Computed values

We ran transition-state theory on rev-vdW-DF2//r2SCAN+rVV10 on the reaction [C6H5S]* + Ru(tmm)(CO)3 → [C6H5S]Ru(tmm)(CO)2* + CO (Ru(tmm)(CO)3 = tricarbonyl(trimethylenemethane)ruthenium) at a full inhibitor layer of benzenethiol (bound by PhSH → C6H5S* + ½ H2; 2.8 per nm²) on bare TiN(100) (1.78 nm² cell, gas at 10 Pa) (remark: not checked against measurements; the separated products may be too high; with estimated vibrations) and found that its E$_a$,des of the gaseous product at 250 °C (Arrhenius) is 0.70 eV and its log10 k in s⁻¹ for the product desorption step at 250 °C is 9.0.